Formula	Symmetry	System	Theory	Remark	Result
Si dangling bond (backed by two Si and one O) near the interface of SiO2 on Si(001) (model 3)	-	0.7 Å into the Si from interface 2, total charge 0, reaction: Si• + H2 → Si-H + H	r2SCAN+rVV10	one path at one site in one model; the released atom ends up bonded, not free; the same calculation in HSE06 missed its lab check	E_IS − E(DB⁰) − E(H₂, gas) 0.42 eV; energy of the transition state with respect to the neutral dangling bond plus free H₂ 0.85 eV; final-state energy relative to the isolated neutral dangling bond and gas-phase H₂ 0.38 eV; reaction energy from isolated reactants to isolated products 1.27 eV
decomposition of surface-bound CF₃ to surface-bound CF₂ and fluorine adatom on Co(0001)	-	-	r2SCAN+rVV10//rev-vdW-DF2	the same calculation in rev-vdW-DF2 missed its lab check	forward activation barrier from the adsorbed reactant 0.19 eV
(101)-oriented α-cristobalite SiO₂ with a single-silanol surface concentration of 4.9 × 10¹⁴ cm⁻²	-	In atom (in C5H14InO; bonded to 2 C and O, and to O of the surface) of reacted InMe2(OiPr) (turned into C5H14InO (with H from the slab, on O)), at a coverage of 0.61/nm²	PBEsol ΔSCF on r2SCAN+rVV10 geometries	its lab check passed, but had no case like this; its calibration, in a metal, may not carry over; other products may be lower	In 3d5/2 core-electron binding energy (CEBE) from the adsorbate-free substrate's vacuum level on a scale anchored to one measured line 450.40 eV
Pca2₁ Hf₀.₅Zr₀.₅O₂ with 3.12% Ca on cation sites, compensated by vacancies on 1.56% of O sites	-	(111)-oriented film at +3% biaxial strain, single Zr₁₆Hf₁₅CaO₆₃ special quasirandom structure, lowest unconstrained polarization-switching path found for 32 formula units	HSE06 on r2SCAN+rVV10 geometries	the saddle is unconfirmed	theoretical E_g (at the transition state) 5.60 eV
amorphous indium gallium zinc oxide with an atomic ratio of In:Ga:Zn = 3:1:1	-	O vacancy (charge +1; the missing O was bonded to 1 In and 3 Zn; nearest metals In at 2.1 Å, Zn at 2.2 Å, Zn at 2.5 Å, Zn at 2.7 Å and Zn at 3.3 Å)	HSE06 on r2SCAN geometries	not checked against measurements; a learned potential made the glass; it may ionize in a larger cell; this form is never the stable one in HSE06	RMS field spread σ_B of the whole In, Ga and H EPR hyperfine pattern about its center of gravity 444.5 mT; standard deviation of the complete electron paramagnetic resonance line shape from hyperfine coupling to all indium, gallium and hydrogen nuclei but the single largest contributor 44.4 mT; spin participation number divided by the number of atoms in the cell (N ≈ 170) 0.048
titanium carbide	Fm3̄m	randomly distributed C vacancies, C-site fraction 12%, overall site fraction 5.8/100, no phonons, direction-averaged	r2SCAN + Kubo-Greenwood on PBEsol geometries	not checked against measurements	ρ_0 208 μΩ cm; residual resistivity per unit defect concentration 36 μΩ cm per % of sites
bare Cu(111)	-	RuO4 adsorbed on a full inhibitor layer of pivalic acid (bound by tBuCOOH → C5H9O2* + ½ H2; 3.4 per nm²), less one molecule per cell,, 1.48 nm² cell	r2SCAN+rVV10	not checked against measurements; the inhibitors move aside, over an unknown barrier	ΔE_ads for the molecularly adsorbed state (negative = stable) -4.10 eV
amorphous InGaZnO₄ quenched at 270 K/ps	-	O atom (bonded to 2 Ga and 2 Zn; 3.63 Å from the defect) at an O vacancy (charge 0; the missing O was bonded to 1 In and 2 Zn; nearest metals Zn at 1.7 Å, Zn at 1.7 Å, In at 2.5 Å, Ga at 3.6 Å and Zn at 3.6 Å)	DFT-r2SCAN	not checked against measurements; a learned potential made the glass; with the core hole its sign may differ	initial-state O 1s core-level binding energy shift relative to the O average in the defect-free film 0.86 eV; initial-state ΔBE(O 1s) vs. the same atom without the defect -0.09 eV
pristine p(2×2)-reconstructed Si(100) with buckled dimers	-	surface Si atom (bonded to 3 Si, and to O of the adsorbate; 0.5 Å below the adsorbate-free surface's top heavy atom) beside intact adsorbed W(CO)6, at a coverage of 0.85/nm²	r2SCAN on r2SCAN+rVV10 geometries	at best metastable, as a reacted form is lower	Bader charge on Si in the ground state 0.41 e; final-state partial charge on Si from Bader analysis, including the charge of the core hole -0.51 e
Cu atom dissolved interstitially in amorphous GeO₂	-	lowest-energy site per supercell, averaged over supercells	PBEsol on r2SCAN geometries	not checked against measurements; a learned potential made the glass	E(+/2+) - E_VBM 0.69 eV; E(-/+) - E_VBM 2.78 eV
germanium	-	Li_Ge center, 1 × 10^20 defects per cm^3, each with charge -1 and 2 unpaired electrons, no phonon scattering by free carriers	PBEsol (partly with r2SCAN force constants) + T-matrix and Boltzmann transport	the same calculation in r2SCAN missed its lab check on dopants that give free carriers; leaves out scattering by the defect's spin or reorientation; rough, as its electronic state depends on the k-points; the host's gap nearly or wholly closes in this functional; rough, as an atom is too loosely held to be harmonic	average mass-only phonon-defect scattering rate at 0.5 THz 0.011 ns⁻¹; average mass-only phonon-defect scattering rate at 1 THz 0.18 ns⁻¹; average mass-only phonon-defect scattering rate at 1.5 THz 1.2 ns⁻¹; average mass-only phonon-defect scattering rate at 2 THz 6.5 ns⁻¹; average mass-only phonon-defect scattering rate at 3 THz 34 ns⁻¹; average mass-only phonon-defect scattering rate at 4 THz 9.8 ns⁻¹
amorphous HfO₂ with an OH density of 6.7 per nm², holding the product of O-H* + MoO₂Cl₂ → O-MoO₂Cl* + HCl	-	H2 adsorbed, 1.19 nm² surface unit cell, gas-phase pressure of 10 Pa	transition-state theory on r2SCAN+rVV10	not checked against measurements; one patch of a glass that a learned potential made	log₁₀ of the equilibrium fractional surface coverage of the undissociated molecule at 250 °C, reactions excluded -7.4